- Al(111)/fluorite-structured CaF2(110): r2SCAN+rVV10 with HSE06 band edges Ec − EF at the interface 2.79 eV
- interface between RhGe and AlGaSb2(001): r2SCAN with HSE06 band edges (remark: this method failed a lab check: a barrier's change between two contacts on one III–V crystal; this method failed a lab check: a barrier's change between two nitrides or other such compounds on Si or Ge) Ec − EF at the interface 0.46 eV, EF − Ev at the interface 0.39 eV
- ZrN(100)/GaP(110) stack: r2SCAN+rVV10 shortest film–substrate distance 2.57 angstrom, interface dipole barrier -2.90 eV
- AlGaN2(010) [wurtzite (10-10)] contacted by Pt6Si5(001): r2SCAN+rVV10 with HSE06 band edges (remark: this method failed a lab check: a barrier's change between two metals on one substrate) Ec − EF at the interface 1.97 eV, EF − Ev at the interface 2.42 eV
- Ba3Pb/a-SiO2: r2SCAN with HSE06 band edges (remark: a learned potential made the glass; doubtful) EF − Ev at the interface 6.526 eV
- Pt(111)/Hf-terminated orthorhombic perovskite-structured SrHfO3(010): r2SCAN+rVV10 equilibrium interface separation deq 2.18 angstrom
- interface between Hf2Pd and diamond(110): r²SCAN specific interface energy γi 2.58 J/m^2
- TiRe(100)/PdTe(10-11) stack: r2SCAN+rVV10 ideal work of separation 3.22 J/m^2, shortest film–substrate distance 2.68 angstrom, ΔΦ (TiRe relative to PdTe) -0.12 eV
- WS2/Cu2WS4 heterobilayer: r2SCAN+rVV10 with HSE06 band edges CBM of WS2 relative to Cu2WS4 0.050 eV
- TiSi(110)/tetragonal YSi2(101) stack: r2SCAN+rVV10 ideal work of separation 2.30 J/m^2, shortest film–substrate distance 2.34 angstrom, ΔΦ (TiSi relative to YSi2) 0.76 eV
- Rh(111)/rock salt-structured LiF(001): r2SCAN+rVV10 equilibrium interface separation deq 2.76 angstrom
- VB(010)/Pt5Se4(001) stack: r2SCAN+rVV10 ideal work of separation 2.92 J/m^2, shortest film–substrate distance 2.32 angstrom, ΔΦ (VB relative to Pt5Se4) -1.55 eV
- Ti on ZnTe(001): r2SCAN with HSE06 band edges (remark: this method failed a lab check: a barrier's change between two contacts on one III–V crystal; this method failed a lab check: a barrier's change between two nitrides or other such compounds on Si or Ge) Ec − EF at the interface 1.13 eV, EF − Ev at the interface 0.83 eV
- interface between Lu5Si3 and Si(100), with segregated Al: r²SCAN specific interface energy γi 0.77 J/m^2
- crystalline MoZr/a-Al2O3, interfacial oxygen 4.5 nm⁻²: r²SCAN (remark: a learned potential made the glass) vacuum work function of the separated metal slab 3.963 eV, work of adhesion Wad for rigid separation 2.789 J/m^2
- Co(0001) on B-ended Mo2B(001) (CuAl2 structure): r2SCAN+rVV10 equilibrium interface separation deq 1.45 angstrom